formula, case, method, remark, result
surface reaction H2O_ads → OH_ads + H_ads on Ru(0001) with 6.9 × 10¹⁴ cm⁻² of preadsorbed CH3, 1.02 nm² of surface per periodic cell, r2SCAN+rVV10//rev-vdW-DF2, the same calculation in rev-vdW-DF2 missed its lab check on clean surfaces' barriers, "activation barrier relative to the adsorbed reactant 0.62 eV; reverse barrier height, Eb,rev, from products at infinite separation on the surface 0.85 eV; transition-state energy relative to that on the clean surface, both referenced to the gas phase 0.01 eV"
the reaction CHOH* → HCO* + H* on Rh(100), -, optB88-vdW//rev-vdW-DF2, the same calculation in rev-vdW-DF2 missed its lab check; further bonds break past the saddle, activation barrier relative to the adsorbed reactant 0.56 eV